Cu (Fm-3m), cleavage through a sheet of In on Cu sites in the (111) plane, 9.04 In per nm² or 1 per 2 primitive cells of the plane, neutral cell, cut between atomic planes 2.06 Å apart by r²SCAN+rVV10 on r²SCAN geometries (remark: the same calculation in r2SCAN missed its lab check) -> change in the relaxed work of separation per In atom (its segregation energy from the crystal to the new surface, negative if it embrittles) -1.24 eV, relative change in the relaxed work of separation (from the pure crystal's) -48.1 %